Simulation summary

## Ca3DyS4 (Pmmm)
DFT-r2SCAN results
remark: 4f moments left out
net magnetization: 0.00 μ_B/atom

## Sr<sub>3</sub>LaO<sub>4</sub> (Pm-3m, No. 221)
r2SCAN+rVV10 results
net magnetization: 0.00 μ_B/atom

## Fe<sub>2</sub>MnAl (I4/mmm, No. 139)
DFT-r2SCAN results
volumetric mass density: 6.36 g/cc
decomposition energy (negative if stable): 86 meV atom⁻¹
E<sub>coh</sub> per atom: 4.14 eV per atom
density of states at the Fermi level: 0.73 per eV per atom

## Zr<sub>2</sub>N<sub>2</sub>Po (P-3m1, No. 164)
DFT-HSE06 results
calculated band gap: 0.00 eV

## GaAl<sub>3</sub>Sb<sub>2</sub>As<sub>2</sub> (P-4m2, No. 115), H<sub>i</sub> center
the study of a defect (r2SCAN+rVV10, against HSE06's band edges) results
ΔE<sub>f</sub> of the defect at midgap under optimal growth conditions for its formation: 1.49 eV

## LiHTeO<sub>4</sub> (Pc, No. 7)
r2SCAN+D4 results
cell volume per atom: 10.7 Å^3/atom

## Ca<sub>2</sub>Pd<sub>6</sub>Si (R-3m, No. 166), (10-11) facet
RPBE results
RPBE E<sub>ads</sub>(CO<sub>2</sub>, molecular): -0.30 eV

## GaVO<sub>2</sub> (R-3m, No. 166)
DFT-r2SCAN results
net magnetization: 0.00 μ_B/atom

## CdAs<sub>2</sub>O<sub>6</sub> (P-31m, No. 162)
QSGW with the vertex results
fundamental gap from vertex-corrected quasiparticle self-consistent GW: 5.63 eV
vertex-corrected QSGW direct band gap: 6.14 eV

## Bi3Sb3F22 (P1)
HSEsol results
calculated smallest valence-to-conduction band separation at the same k-point: 5.28 eV
calculated SOC-corrected band gap: 4.93 eV
volumetric mass density: 4.92 g/cc
decomposition energy (negative if stable): -13 meV atom⁻¹

## Ti<sub>19</sub>GeS<sub>36</sub> (P-3m1, No. 164)
DFT-r2SCAN results
G: 30 GPa
Young's modulus: 72 GPa

## BiPtO (P4/nmm, No. 129), (112) facet
r2SCAN+rVV10 results
E<sub>surf</sub>: 0.56 J m⁻²